Simulation summary

| Compound | Symmetry | System | Method | Remark | Result |
|---|---|---|---|---|---|
| monoclinic HfO₂ | - | Ta interstitial, charge +2, spin 1/2, about C1 symmetry, nucleus: O with 3 Hf at 2.11 to 2.32 Å and 1 Ta at 2.19 Å, 2.19 Å from the atom with the most spin | r2SCAN on HSE06 geometries | in a test radical the isotropic part was over 25% off the all-electron value | ¹⁷O Fermi contact term -4.86 MHz; ¹⁷O axial hyperfine parameter b with A∥ = a + 2b -3.01 MHz |
| quartz (SiO₂) | P3₂21 | Ag interstitial, charge 0, spin 1/2, about C2 symmetry, nucleus: O with 2 Si at 1.61 to 1.71 Å, 2.58 Å from the atom with the most spin, mean of 2 alike | r2SCAN on HSE06 geometries | this charge is never the stable one; in a test radical the isotropic part was over 25% off the all-electron value | ¹⁷O Fermi contact term -119 MHz; ¹⁷O axial hyperfine parameter b with A∥ = a + 2b -22.3 MHz |
| α-Al₂O₃ | - | As at the Al position, charge -3, spin 1/2, about C1 symmetry, nucleus: O with 4 Al at 1.82 to 2.02 Å, 2.82 Å from the atom with the most spin | PBEsol on HSE06 geometries | this charge is never the stable one | ¹⁷O Fermi contact term -31.3 MHz; ¹⁷O axial hyperfine parameter b with A∥ = a + 2b -5.03 MHz; ¹⁷O quadrupolar coupling constant C_Q 2.82 MHz; spin density integrated over the atom's Voronoi cell 0.039 electrons |
| monoclinic ZrO2 | P21/c | La on Zr's site, charge 0, spin 1/2, about C1 symmetry, nucleus: O with 2 Zr at 2.05 to 2.12 Å, 1 O at 2.10 Å and 1 La at 2.37 Å, with the most spin | PBEsol on HSE06 geometries | a lower, rearranged state exists | ¹⁷O Fermi contact term -35.9 MHz; ¹⁷O axial hyperfine parameter b with A∥ = a + 2b -67.0 MHz; ¹⁷O quadrupolar coupling constant C_Q -6.41 MHz; spin density integrated over the atom's Voronoi cell 0.421 electrons |
| InGaZnO₄ | P2/m | S at the O position, Ga and Zn ordered in rows, charge +1, spin 1/2, on the O site with 2 Ga and 2 Zn at a mean 2.03 Å, about Cs symmetry, nucleus: O with 1 Ga at 1.87 Å and 2 Zn at 1.99 to 2.00 Å, 2.78 Å from the atom with the most spin, mean of 2 alike | DD-PBE0 on HSE06 geometries | this charge is never the stable one | ¹⁷O Fermi contact term -29.3 MHz; ¹⁷O axial hyperfine parameter b with A∥ = a + 2b -15.7 MHz; ¹⁷O quadrupolar coupling constant C_Q 3.57 MHz; spin density integrated over the atom's Voronoi cell 0.092 electrons |
| HfZrO₄ | Pc | N interstitial, polar orthorhombic phase, Hf and Zr in alternate (001) planes, charge -2, spin 1/2, about C1 symmetry, nucleus: O with 1 Zr at 2.05 Å and 2 Hf at 2.06 to 2.19 Å, 2.44 Å from the atom with the most spin | DD-PBE0 on HSE06 geometries | this charge is never the stable one | ¹⁷O Fermi contact term -18.6 MHz; ¹⁷O axial hyperfine parameter b with A∥ = a + 2b -7.15 MHz; ¹⁷O quadrupolar coupling constant C_Q 1.19 MHz; spin density integrated over the atom's Voronoi cell 0.043 electrons |
| wurtzite ZnO | P63mc | Ni on Zn's site, charge +1, spin 3/2, about C3v symmetry, nucleus: O with 1 Ni at 1.87 Å and 3 Zn at 2.03 Å, 1.87 Å from the atom with the most spin, mean of 4 alike | DD-PBE0 on HSE06 geometries | - | ¹⁷O Fermi contact term -18.5 MHz; ¹⁷O axial hyperfine parameter b with A∥ = a + 2b -7.25 MHz; ¹⁷O quadrupolar coupling constant C_Q -2.44 MHz; spin density integrated over the atom's Voronoi cell 0.201 electrons |